DFT results

At the LAK on r2SCAN geometries level, a hydroxyl's O at interstitial H (charge -1; with two electrons trapped on metals) in amorphous In-Zn-O with In:Zn = 5:1 (remark: such values missed their lab check; a learned potential made the glass; most sites may ionize in a larger cell; some sites aren't minima in HSE06; most sites include a lasting rearrangement of the glass; most sites are probably less stable than at charge +1) shows an absolute value of C_Q(¹⁷O), averaged over 29 sites of 5.13 MHz, a ¹⁷O NMR quadrupolar coupling magnitude abs(C_Q), lowest of 29 sites of 1.79 MHz, a largest absolute ¹⁷O NQCC (C_Q) of 29 oxygen sites of 7.04 MHz, a spread (1 s.d.) in the absolute value of the nuclear quadrupole coupling constant C_Q of ¹⁷O among 29 sites of 1.33 MHz, a 7-site mean of the magnitude of C_Q = eQV_zz/h for O-17 bound to 2 In and 1 Zn of 4.60 MHz and a ¹⁷O NQCC magnitude abs(C_Q), averaged over the 12 sites where it is bonded to 3 In of 5.21 MHz.
At the LAK on r2SCAN geometries level, the O atom (of those within 4 Å) whose 1s level changes most at interstitial H (charge -1) in amorphous In-Ga-O with In:Ga = 1:5 (remark: such values missed their lab check; a learned potential made the glass; some sites include a lasting rearrangement of the glass; most sites probably have a lower form) shows a 8-site mean of the magnitude of C_Q = eQV_zz/h for O-17 bound to 1 In and 2 Ga of 5.32 MHz and a 5-site mean of the magnitude of C_Q = eQV_zz/h for O-17 bound to 1 In and 3 Ga of 2.73 MHz.
According to HSE06 on r2SCAN geometries, a hydroxyl's O at an O vacancy holding two H (charge +2) in amorphous mixed oxide of indium, gallium and zinc in the atomic proportions 1:2:1 (remark: such values missed their lab check; a learned potential made the glass; some sites include a lasting rearrangement of the glass) has an absolute value of C_Q(¹⁷O), averaged over 8 sites of 5.83 MHz, a ¹⁷O NMR quadrupolar coupling magnitude abs(C_Q), lowest of 8 sites of 4.29 MHz, a largest absolute ¹⁷O NQCC (C_Q) of 8 oxygen sites of 6.76 MHz and a spread (1 s.d.) in the absolute value of the nuclear quadrupole coupling constant C_Q of ¹⁷O among 8 sites of 0.74 MHz.
At the r2SCAN meta-GGA level, the O atom (of those within 4 Å) whose 1s level changes most at an O vacancy holding one H (charge -1; with two electrons trapped on metals) in low-density non-crystalline InGaZnO₄ (mass density 5.24 g/cm³) (remark: such values missed their lab check; a learned potential made the glass; some sites may ionize in a larger cell; some sites include a lasting rearrangement of the glass; most sites are probably less stable than at charge +1) shows an absolute value of C_Q(¹⁷O), averaged over 30 sites of 3.82 MHz, a ¹⁷O NMR quadrupolar coupling magnitude abs(C_Q), lowest of 30 sites of 1.51 MHz, a largest absolute ¹⁷O NQCC (C_Q) of 30 oxygen sites of 6.08 MHz, a spread (1 s.d.) in the absolute value of the nuclear quadrupole coupling constant C_Q of ¹⁷O among 30 sites of 1.28 MHz and a 3-site mean of the magnitude of C_Q = eQV_zz/h for O-17 bound to 1 Ga and 2 Zn of 4.74 MHz.